DFT (PBEsol) run on CrMo2Ru6Si3 (Immm) finished: E_f = -0.2 eV/atom